{"compound": "O2 on -4.5%-strained Re(0001) at an oxygen coverage of 3/4 ML", "method": "BEEF-vdW (Quantum ESPRESSO)", "remark": "may be unconverged", "surface work function φ prior to O2 adsorption [eV]": 6.68}